## porous OSG low-k dielectric (SiCOH) with Si:CH3 = 3:2 (represented by Si27C18O45H54), one HF molecule
rev-vdW-DF2 on r2SCAN+rVV10 geometries results
remark: not checked against measurements; the glass is a bond-switching model
incorporation energy at the lowest-energy site (relative to the isolated gas species, negative if bound, median of 5 supercells): -0.48 eV